DFT results

Calculations on Rh3Ag/Rh(111) at 100 °C with RPBE adsorption energies and vibrations in a desorption rate by detailed balance yield a temperature at which desorption occurs of 475 K.

Calculations on Ag3Pd/Pd(111), 150 °C with RPBE adsorption energies and vibrations in a desorption rate by detailed balance yield a temperature at which desorption occurs of 332 K.

Calculations on Pt3Pd-covered Ir(111) subjected to +0.8% strain at T = 90 °C with RPBE adsorption energies and vibrations in a desorption rate by detailed balance yield a temperature at which desorption occurs of 316 K.

With RPBE adsorption energies and vibrations in a desorption rate by detailed balance, we obtain for Pd/Ru(0001), 90 °C a temperature at which desorption occurs of 311 K.